| formula | symmetry | method | remark | ΔE_mix vs. P2/m PdTe5 and P2/m PdSe5 [meV per atom] |
|---|---|---|---|---|
| PdTeSe4 | P2/m | DFT-r2SCAN | doubtful: the cell and its end members may not have kept one structure | -31.00 |